amorphous Hf55Si26Al19 oxide was studied in r²SCAN+rVV10 (remark: a learned potential made the glass), where its density equals 6.42 g/cm³.

amorphous BNH (atomic ratio B:N:H = 51:41:8, 2.849 g/cm3) was studied in r²SCAN+rVV10 (remark: a learned potential made the glass; this method failed its lab check; its conductivities tend to be low), where its Allen-Feldman thermal conductivity at 300 K equals 1.99 W/(m K) and its thermal diffusivity at 300 K equals 0.832 mm²/s.

Within r²SCAN+rVV10, amorphous Ag–Sb–Se (5 at.% Ag, 32 at.% Sb and 63 at.% Se) (remark: a learned potential made the glass) is found to have a density of 5.29 g/cm³.

amorphous Zr0.5Ti0.33W0.17Ox was studied in r²SCAN+rVV10 (remark: a learned potential made the glass; this method failed its lab check; its conductivities tend to be low), where its Allen-Feldman thermal conductivity at 300 K equals 0.940 W/(m K) and its thermal diffusivity at 300 K equals 0.385 mm²/s.

Within r²SCAN, amorphous silicon scandium strontium tantalum oxynitride (Si0.5Sc0.26Sr0.18Ta0.06O0.914N0.537) (remark: a learned potential made the glass) is found to have a formation energy of -2.486 eV/atom.

Within r²SCAN+rVV10, amorphous Sn0.58In0.31Ge0.11Ox (remark: a learned potential made the glass; this method failed its lab check; its conductivities tend to be low) is found to have a Allen-Feldman thermal conductivity (100 K) of 0.427 W/(m K), a Allen-Feldman thermal conductivity (150 K) of 0.563 W/(m K), a Allen-Feldman thermal conductivity (200 K) of 0.658 W/(m K), a Allen-Feldman thermal conductivity (250 K) of 0.725 W/(m K), a Allen-Feldman thermal conductivity (400 K) of 0.830 W/(m K) and a Allen-Feldman thermal conductivity (500 K) of 0.863 W/(m K).

B substituting for Si in amorphous hafnium-silicon-nitrogen-oxygen (18.2 at.% Hf, 18.2 at.% Si, 18.2 at.% N and 45.5 at.% O) (mean value for the sites sampled) was studied in HSE (remark: this method failed its lab check in oxides; a learned potential made the glass), where its transition level above valence band (0/-1) equals 0.99 eV and its transition level below conduction band (0/-1) equals 3.40 eV.

Within HSE, H substituting for O in amorphous tantalum-oxygen (28.6 at.% Ta and 71.4 at.% O) (mean value for the sites sampled) (remark: this method missed its lab check; a learned potential made the glass) is found to have a vertical level above valence band (charge 0 to +1) of 3.43 eV and a vertical level below conduction band (charge 0 to +1) of 1.46 eV.

Within r²SCAN+rVV10, amorphous hafnium lanthanum oxynitride (Hf0.57La0.43O1.127N0.438) (remark: a learned potential made the glass) is found to have a mean Born charge (Hf) of 4.60 e, a mean Born charge (La) of 4.22 e, a mean Born charge (N) of -3.19 e and a mean Born charge (O) of -2.70 e.

Within r²SCAN+rVV10, amorphous Ge23As20In6S51 (remark: a learned potential made the glass) is found to have a harmonic heat capacity (100 K) of 0.254 J/(g K), a harmonic heat capacity (150 K) of 0.328 J/(g K), a harmonic heat capacity (200 K) of 0.371 J/(g K), a harmonic heat capacity (250 K) of 0.396 J/(g K), a harmonic heat capacity (300 K) of 0.412 J/(g K) and a harmonic heat capacity (400 K) of 0.429 J/(g K).

amorphous silicon-carbon-nitrogen (46 at.% Si, 20 at.% C and 34 at.% N, 2.993 g/cm3) was studied in r²SCAN+rVV10 (remark: a learned potential made the glass; this method failed its lab check; its conductivities tend to be low), where its Allen-Feldman thermal conductivity (600 K) equals 1.85 W/(m K).

amorphous Ge–Si–Se–S (29 at.% Ge, 30 at.% Si, 22 at.% Se and 19 at.% S) was studied in r²SCAN with HSE06's shift (remark: a learned potential made the glass; this method failed a lab check: Tauc gap, between like materials), where its calculated Tauc gap equals 1.042 eV.